r2SCAN meta-GGA run on substitutional As at a Si site of the coincidence interface joining Si-terminated NiSi2(111) to Ti-terminated TiN(111), solute in place of Si, 1.0 Å away from the interface plane, areal density one solute per 0.88 nm², 7:12 cell matching, rotation angle 10.9°, TiN in-plane strains of -2.8% and -2.8% (remark: not checked against measurements; an idealized interface, with no sites tried inside the TiN) finished: segregation energy relative to a substitutional site in bulk NiSi2 (negative = favorable segregation) = -0.26 eV